formula; symmetry; system; method; average lattice parameter a referred to the host unit cell [Å]; average lattice parameter c referred to the host unit cell [Å]
Ru; No. 194; periodically ordered alloy containing 1 Os_Ru per 16 Ru lattice sites, neutral Ru15Os cell of symmetry P-6m2; DFT (r2SCAN); 2.705; 4.267